DFT results

With DFT (r2SCAN), we obtain for CrMnAs2 (Pmma) a shortest Cr–As distance of 2.57 angstrom and a shortest Mn–As distance of 2.59 angstrom.
With r2SCAN+rVV10, we obtain for La2Te2S (Cmc21) a shortest La–S distance of 2.78 angstrom and a shortest La–Te distance of 3.19 angstrom.
With DFT (r2SCAN), we obtain for La2YPd4Ge3 (P-4m2) a shortest Pd–Ge distance of 2.49 angstrom, a shortest Y–Pd distance of 2.80 angstrom and a shortest La–Ge distance of 3.26 angstrom.
Calculations on Na4Mn3USe8 (R-3m) with DFT (r2SCAN) yield a shortest Mn–Se distance of 2.64 angstrom, a shortest U–Se distance of 2.76 angstrom and a shortest Na–Se distance of 2.95 angstrom.